Formula & Symmetry & System & Theory & Remark & Result \\
\hline
WRuP2 & Pmn21, No. 31 & Zr dopant on a W site, 12.5% Zr-doped & PBE & - & density of states within about 0.4 eV of the Fermi level 0.623 states/eV per atom \\
Mo2SeTe3 & P21/m & neutral Se vacancy, 24-atom cell & vdW-DF2 & - & density of states within about 0.4 eV of the Fermi level 0.438 states/eV per atom \\
BaLaFe2O6 & Fm-3m, No. 225 & - & PBEsol & - & density of states within about 0.4 eV of the Fermi level 0.356 states/eV per atom; spin polarisation near the Fermi level -47.11 %; largest spin moment on one atom 2.715 μB \\
Zr3CN2 & P6322, No. 182 & - & PBEsol & - & density of states within about 0.4 eV of the Fermi level 0.310 states/eV per atom; shear modulus (Hill average) 156.8 GPa; Young's modulus (Hill average) 389.5 GPa; highest zone-centre vibration of the computed cell 683.7 cm⁻¹; energy of mixing from ZrN and ZrC in the P63/mmc structure 9.994 meV/atom \\
Si3CGe2 & Cm, No. 8 & B dopant on a C site (site 1 of 2), 1 of 6 replaced & r2SCAN & - & density of states within about 0.4 eV of the Fermi level 0.073 states/eV per atom \\
molybdenum mononitride & P63/mmc, No. 194 & - & r2SCAN & - & density of states within about 0.4 eV of the Fermi level 0.374 states/eV per atom \\
Al4Zr2C5 & R-3m & - & SCAN & - & density of states within about 0.4 eV of the Fermi level 0.154 states/eV per atom \\
PtAuSn8 & C2 & neutral Pt-on-Sn antisite (site 2 of 2), 30-atom cell & PBEsol & - & density of states within about 0.4 eV of the Fermi level 0.422 states/eV per atom \\
Ta2WTiSi4 & Pmm2 & neutral Ta-on-Ti antisite, 32-atom cell & r2SCAN & - & density of states within about 0.4 eV of the Fermi level 0.419 states/eV per atom \\
Hg2MnReO6 & Fm-3m & - & optB88-vdW & not the ground state & density of states within about 0.4 eV of the Fermi level 0.407 states/eV per atom; spin polarisation near the Fermi level 32.44 %; largest spin moment on one atom 3.679 μB \\
ordered In0.5Ga0.5P0.25Sb0.75 & R3m, No. 160 & - & PBEsol & - & density of states within about 0.4 eV of the Fermi level 0.110 states/eV per atom \\
NiFePdCo & P31m, No. 157 & - & WC & - & density of states within about 0.4 eV of the Fermi level 1.041 states/eV per atom; spin polarisation near the Fermi level -64.86 %; largest spin moment on one atom 2.934 μB \\
Ti3Nb3Al2C4 & P3m1, No. 156 & - & PBEsol & - & density of states within about 0.4 eV of the Fermi level 0.324 states/eV per atom \\
Na2PtAs2 & Cmcm, No. 63 & - & PBE & - & density of states within about 0.4 eV of the Fermi level 0.221 states/eV per atom \\
SnPbGeSi & Pmm2, No. 25 & - & PBE & - & density of states within about 0.4 eV of the Fermi level 0.218 states/eV per atom \\
NbW2Mo2C5 & P3m1, No. 156 & Fe dopant on a W site (site 2 of 2), 1 of 8 replaced & r²SCAN+rVV10 & - & density of states within about 0.4 eV of the Fermi level 0.269 states/eV per atom \\